bare Si(001) slab with the (2×1) reconstruction, band of the bend of SiH bonded to three Si (2 modes per cell) at the reacting site after the step GeH3CH3(g) → GeH2CH3* + H* (at the two atoms of one dimer (bare Si and bare Si)), in-plane cell area of 2.4 nm² / r²SCAN+rVV10 (remark: not checked against measurements; the product may have lower forms) / infrared intensity (per cell, field normal to the surface) 0.6 km/mol
(101)-oriented alpha-cristobalite SiO2 with 4.9 Q3 Si-OH surface sites per nm², band of the rock of CH3 bonded to N (the 3rd highest in wavenumber of 3 such; 2 modes per cell) at the reacting site after the step O-H* + Mo(NtBu)2(NMe2)2 → O-Mo(NtBu)2(NMe2)* + HNMe2, in-plane cell area of 1.6 nm² / rev-vdW-DF2 (remark: not checked against measurements; the product may have lower forms) / infrared intensity (per cell, field normal to the surface) 150 km/mol